With r²SCAN, we obtain for CuGaAl$_2$S$_5$ (space group C2, no. 5) an atomic volume of 20.2 Å³/atom.

With r²SCAN, we obtain for Cu6IrO8 (space group P2/m) a maximum local magnetic moment of 0.53 μ_B, a magnetization of 0.03 T and a spin polarization ratio at the Fermi energy (absolute value) of 70 %.

With PBEsol, we obtain for the (001) Mo$_3$C surface (space group P4/nmm, no. 129) a surface energy γ of 2.04 J m⁻².

Calculations on the (10-11) hexagonal ZrO surface with r²SCAN yield a work function Φ of 3.14 eV.

Calculations on the (001) ramsdellite MnO$_2$ surface with HSE06, as a correction to r2SCAN+rVV10 yield an ionization energy (HSE06) of 9.06 eV and an E$_{vac}$ − E$_{CBM}$ (HSE06, most stable face) of 5.97 eV. When MnO2 (β, P42/mnm) is measured, the electron affinity is 5.29 eV (pyrolytic, high vacuum after heat treatment).

Calculations on PtTiS$_4$ (space group P2/m, no. 10) with r2SCAN+rVV10 yield an atomic volume of 19.3 Å³/atom.

With PBEsol, we obtain for Ta2AlB6 (space group P6/mmm) a shear modulus of 154 GPa and an E of 383 GPa.

With HSE06, we obtain for CaMg$_2$AsP (space group P2/c, no. 13) a calculated E$_g$^dir of 1.99 eV.